Compound	Space group	Case	Functional	Result
RbB2AsO6	R-3	-	r2SCAN	volume 12 Å³/atom
ZrSi2	Cmcm	spin-orbit: if heavy	r2SCAN	resistivity at 300 K of a square wire 8 nm wide in r2SCAN, with any correction for spin-orbit coupling 32.6 μΩ cm
Bi2Co4O9	Pbam	-	r2SCAN+U	calculated band gap 1.5 eV
Sc2Tc3Ru	P63/mmc	(21-30) surface	r2SCAN	work function 3.8 eV